Computed values

| Compound | Space group | Functional | Density [g/cm³] | Energy above competing phases [meV/atom] | Cohesive energy [eV/atom] |
|---|---|---|---|---|---|
| Na₃NbSbO₂(PO₄)₃ | Cc | r²SCAN | 3.61 | 32 | 5.17 |